Formula, Space group, Case, Method, Remark, Result
elementary step CH2CHCH2* → CH2CCH2* + H* on the Ni-terminated (100) surface of δ-Ni2Si (axes b < a < c), -, -, optB88-vdW//rev-vdW-DF2, not checked against measurements, reaction energy (each species adsorbed separately) 0.85 eV
alpha-Ga2O3, R-3c, "P on O's site, charge -1, no free-carrier scattering, 1e20 defects/cm³", PBEsol (partly with r2SCAN force constants) + T-matrix and Boltzmann transport, the same calculation in r2SCAN missed its lab check on dopants that give free carriers; the defect's scattering is probably a little low, lattice thermal conductivity at 300 K (perpendicular to c) 11.9 W/(m K); lattice thermal conductivity at 300 K (along c) 12.5 W/(m K)